Simulation summary

Crystal, System, Method, Remark, QCC C_Q for Zn-67 [MHz]
amorphous In-Zn oxide (In:Zn = 1:2), "Zn atom (bonded to 4 O; 3.88 Å from the defect) at interstitial H (charge -1; as H on metal; nearest metals In at 1.8 Å, Zn at 1.9 Å, Zn at 2.1 Å, In at 2.9 Å and In at 2.9 Å)", LAK on r²SCAN geometries, such values missed their lab check; a learned potential made the glass; usually not the lowest form at this charge, 22.4